Within r2SCAN, the (100) surface of Co2PdSe4 (Fd-3m) is found to have an adsorption energy of whole H2 in r2SCAN of -0.29 eV.

Y₃Ni₂Ga₉ (No. 71) was studied in r2SCAN, where its energy of formation equals -0.62 eV/atom.

Within r2SCAN+rVV10, TaVB₄ (No. 191) is found to have a bulk modulus of 280 GPa.

Within r2SCAN+rVV10, La₂Ni₂Te (No. 187) is found to have a net moment of 0.00 μB/atom.

Within r2SCAN, W2Ir3B5 (Imm2) is found to have a net moment of 0.00 μB/atom.

Within r2SCAN, the LiPd₂Ag(114) surface (No. 139) is found to have a work function of 4.49 eV.

the Hg₂ZnO₃(101) surface (No. 36) was studied in r2SCAN, where its surface energy equals 0.52 J/m2.

the Nd₈BiCr₇O₂₄(201) surface (No. 2) was studied in r2SCAN+U, where its surface energy equals 1.21 J/m2.

Within r2SCAN+rVV10, the Cs₃Hg₄(001) surface (No. 12) is found to have a surface energy of 0.18 J/m2.

the tetragonal SrSnO₃(100) surface (on: cation) was studied in r2SCAN, where its adsorption energy of CO on a metal or metalloid ion equals -0.27 eV.

Within the study of doping limits (r2SCAN+rVV10, against HSE06's band edges), Bi₄SnS₇ (No. 164) is found to have a n-type doping limit below the conduction-band bottom of 0.11 eV and a p-type doping limit above the valence-band top of 0.78 eV.

the full-Heusler Na₂TlSb(210) surface was studied in r2SCAN+rVV10, where its surface energy equals 0.46 J/m2.

The (11-21) surface of La3AgSiS7 (P63) was studied in r2SCAN, where its surface energy equals 0.69 J/m2.

Within DD-RSH-CAM, as a correction to r2SCAN+rVV10, the Na₄SeS(101) surface (No. 123) is found to have an ionisation energy by DD-RSH-CAM of 5.22 eV and an electron affinity by DD-RSH-CAM of 0.48 eV.

W₃₁Mo (No. 225) was studied in r2SCAN, where its shear modulus equals 160 GPa and its Young's modulus equals 412 GPa.

Ca₃InN₃ (No. 176) was studied in r2SCAN, where its volume equals 17.2 Å³/atom.